formula  space group  method  result
C18H14ClNO3  P21  r2SCAN+rVV10  hole effective mass along [100] 3.1 m₀; hole mass along the b-axis 6.1 m₀
barium trifluoromethanesulfonate  C2/c, No. 15  r2SCAN+rVV10  effective mass of holes in the c direction 3.1 m₀
Sr6Sb2AsP  P2_1/c, No. 14  r2SCAN+rVV10  m* of holes at 10° from the normal to (001) 0.82 m₀; hole mass along the b-axis 1.8 m₀; hole effective mass at 10° from the a axis 3.3 m₀
C4H4O2N2  P2_1/c, No. 14  r2SCAN+rVV10  hole effective mass along [100] 1.3 m₀; effective mass of holes in the c direction 28 m₀; hole mass along the b-axis 32 m₀
CsGeBr2F  Cm, No. 8  r2SCAN+rVV10  hole effective mass along [100] 0.21 m₀; hole mass along the b-axis 0.22 m₀; hole effective mass perpendicular to the ab plane 2.1 m₀
GeAt2  R-3m, No. 166  r2SCAN+rVV10  m* of holes parallel to the (001) plane 1.0 m₀; effective mass of holes in the c direction 0.82 m₀
SnCuYSe3  Cmcm, No. 63  r²SCAN  hole effective mass along [100] 0.62 m₀; hole mass along the b-axis 0.99 m₀; effective mass of holes in the c direction 2.9 m₀
C30H28CuN8O6S2  P-1, No. 2  r2SCAN+rVV10  m*h (∥ [110]) 3.3 m₀